Computed values

H3PO4-assisted hydrolysis of the Si–O bond in SiF3-OTi(OH)3 (titanium silicate cluster model) in aqueous solution, 3 further explicit waters, etchant at 1 mol/L, associative path / ωB97M-V/C-PCM//B3LYP-D4 (remark: this method missed its lab check; includes the metal's uptake of water; the metal may hold too few waters; forms with a further bridge, which can be much lower, were left out) / G_rel of the reactant complex (RC) at 25 °C, with the infinitely separated reactants set to zero: -4.3 kJ/mol / Gibbs free energy of the first transition state (Si-O bond formation) relative to the separated reactants at 25 °C: 40.1 kJ/mol / ΔG for forming the first intermediate, an adduct, from the separate reactants at 25 °C: 0.9 kJ/mol / Gibbs free energy of the second transition state (H transfer) relative to the separated reactants at 25 °C: 0.9 kJ/mol / Gibbs free energy of the second intermediate (adduct) relative to the separated reactants at 25 °C: -11.7 kJ/mol / free-energy change at 25 °C on going from the isolated reactants to the third transition state (formation of the Si-O bond): 18.0 kJ/mol
a single Co adatom on Si(100)-(2×1), with one Cl on each dimer atom, including any reaction with the surface / PBEsol (remark: the same calculation in r2SCAN+rVV10 missed its lab check; an atom lies within the surface; it reacts with the surface, and a lower structure may well be missing) / binding energy relative to the free atom (positive = bound): 5.07 eV